Simulation summary

Calculations on the reaction OH* → H* + O* on Si-terminated tetragonal WSi2(112) precovered with 14.5 O per nm² (1.24 nm² cell) with optB88-vdW//rev-vdW-DF2 (remark: the same calculation in rev-vdW-DF2 missed its lab check on clean surfaces' barriers; the surface itself rearranges; the layer rearranges into a higher form than its reference, and a lower one may exist; the layer has a lower arrangement that the search missed; the layer rearranges into a lower form than its reference; may include a further rebuilding of the surface) yield an E_a from the adsorbed reactant of 2.11 eV.